First-principles data

* rearranged configuration of clean monoclinic HfO2(001) after F-for-O substitution (8.5 O nm⁻², 2 F per O), A = 1.05 nm² per surface cell: r²SCAN+rVV10 (remark: a rebuilt layer, which a real surface needn't reach) valence band maximum of the slab's upper half relative to vacuum -9.65 eV, lowest unoccupied state in the upper half of the slab, referenced to the vacuum level -4.49 eV